Calculated properties

compound	symmetry	case	method	remark	result	measured
MgAuSb	F-43m, no. 216	-	GGA-PBEsol	-	volume 22.4 Å³/atom	-
Ga2Al4As3Sb3	P3m1, no. 156	-	CAM-B3LYP	-	theoretical band gap 2.99 eV	-
Hg2Ga3AlIn2	Immm, no. 71	-	GGA-PBEsol	-	lowest optical phonon at the zone centre (negative if imaginary) 11.14 cm⁻¹	-
HfTiO4	P-421m	+1% biaxial strain in the (001) plane, other dimensions held	GGA-PBEsol	-	lowest optical phonon at the zone centre (negative if imaginary) -37.88 cm⁻¹; mean electronic relative permittivity 6.132; long-wavelength refractive index (mean over directions) 2.476; birefringence (extraordinary less ordinary index) 0.157	HfTiO4 (orthorhombic, Pbcn): refractive index 2.2 (film, at 550 nm, annealed, XPS Hf:Ti 0.38:0.62)
AgTlSiSe4	I-4, no. 82	-	GGA-PBEsol	-	hole mass (harmonic mean over directions) 0.193 m_e; shear modulus (Hill average) 17.46 GPa; Young's modulus (Hill average) 44.59 GPa; elastic constant C11 50.51 GPa; elastic constant C12 29.40 GPa	-
ruthenium monophosphide	Immm, no. 71	-	r2SCAN meta-GGA	-	bulk modulus 218 GPa	-
Co2PtNi2Al5	P4mm, no. 99	ordered P4mm structure with 9% unlike-atom pairs	r2SCAN meta-GGA	-	volume 12.1 Å³/atom	-
Li2Ti7Nb6O30	P3	-4.5% uniaxial strain along [1-100], other dimensions held	r2SCAN meta-GGA	-	energy relative to the unstrained cell 14.93 meV/atom; uniaxial stress, positive in tension -9.279 GPa	-
Ti4CrN4	I4/m, no. 87	ε_biax = +2.4% in the (001) plane	GGA-PBEsol	-	volume 10.2 Å³/atom	-
YNiAl4Sn2	R-3m, no. 166	using the YNiAl4Ge2 cell parameters	DFT-LDA	-	density of states within about 0.2 eV of the Fermi level 0.216 states/eV per atom	-
CdZrN2	I4_1/amd, no. 141	-	WC	-	theoretical band gap 0.55 eV	-
Co4PtCu	Pmm2, no. 25	-	HSE12	doubtful: the cell isn't fully relaxed	volume 12.9 Å³/atom	-
PbHgZnSe3	P3m1, no. 156	-	AM05	-	mean electron mass 0.16 m_e	-
Mg4Bi2N	I4/mmm, no. 139	-	LAK	-	energy of formation -0.33 eV/atom	-
HgMoIr2	P4/mmm, no. 123	-	r2SCAN meta-GGA	-	density 17.76 g/cm³; mean distance to the nearest neighbour 2.723 Å; lattice constant a 2.842 Å; lattice constant c 7.882 Å; mean distance from the Hg site to its 12 nearest neighbours 2.916 Å	-
Sn3Te	I-4, no. 82	-	PET-OMAD-S (machine-learned potential)	-	volume 28.1 Å³/atom	-
Cu3Al	P63/mmc	-2.25% biaxial strain in the (10-10) plane, other dimensions held	EAM (force field)	-	energy relative to the unstrained cell 19.32 meV/atom; mean in-plane stress, positive in tension -12.38 GPa	-
ethanedinitrile	Pbca, no. 61	at p = 0.5 GPa	r2SCAN+D3(BJ)	-	mean electron mass 1.93 m_e	-
Ir8Ge	I4/mmm, no. 139	-	MS1	doubtful: it includes the strain energy of another functional's geometry	energy of formation 0.11 eV/atom	-
Ni2GeSi	P21	-	vdW-DF3-opt1	-	density of states within about 0.2 eV of the Fermi level 0.381 states/eV per atom	-
Hf5Al4	P6_3/mcm, no. 193	-	HSEsol	-	theoretical band gap 0.00 eV	-
AgPbSeF	P4/nmm, no. 129	ε_biax = +2% in the (001) plane	HSE06 hybrid DFT	-	volume 20.7 Å³/atom	-
AsS2	P-3m1	-	MS0	doubtful: it includes the strain energy of another functional's geometry	energy of formation 0.08 eV/atom	-
H8Zn3P2O12	P2_1/c, no. 14	-	GGA-PBEsol	-	mean electron mass 0.43 m_e	-